| crystal | symmetry | system | theory | remark | result |
|---|---|---|---|---|---|
| β-K₂Te₂ | - | conduction-band electrons | r2SCAN + SOC | The undoped crystal's own electrons and holes change the coefficient by 10 μV/K or more up to 10¹⁸ per cm³ at 900 K, and the second set's often at heavier doping and lower temperature too. Those values hang on the gap, and on giving electrons and holes the same relaxation time. r2SCAN usually makes a gap too narrow. HSE06 gives these bands a gap of 1.19 eV | Seebeck coefficient at 300 K (doping 1e+21 per cm³) -34 μV/K |
| Pd(SO4)2 | C2/m | holes | HSE06 + SOC | The holes are so heavy that they may hop rather than move in bands, which the calculation assumes | Seebeck coefficient at 300 K (doping 1e+18 per cm³) 748 μV/K; Seebeck coefficient at 300 K (doping 1e+19 per cm³) 550 μV/K; Seebeck coefficient at 300 K (doping 1e+20 per cm³) 354 μV/K; Seebeck coefficient at 300 K (doping 1e+21 per cm³) 174 μV/K |